Calculated properties

* strontium- and silicon-codoped wurtzite AlN, with 4.17% and 4.17% of cation sites occupied, respectively, stress-free, Al<sub>44</sub>Sr<sub>2</sub>Si<sub>2</sub>N<sub>48</sub> SQS supercell, one configuration, monodomain: r2SCAN+rVV10 (remark: this method missed its lab check) d33 5.4 pm/V, d31 -2.2 pm/V, d15 -3.4 pm/V, d33,f piezo coefficient of a clamped thin film (c-axis direction) 4.13 pm/V
* B–N bond cleavage in adsorbed BN, leaving B* and N*, on CoSi<sub>2</sub>(111) with Si termination: harmonic transition-state theory on RPBE//rev-vdW-DF2 (remark: the surface itself rearranges; the saddle has no imaginary mode on a rigid slab) base-10 logarithm of the per-site reverse rate constant in s⁻¹ at 300 °C and unit coverages 10.6